Computed values

Task: estimate the PBEsol+D3(BJ) result for MgZnAl4O8 (Amm2).
Answer: CBM effective mass 0.38 m_e

Task: estimate the GGA-PBEsol result for orthorhombic Ca2C3 (Pnnm).
Answer: volume per atom 16.6 Å^3/atom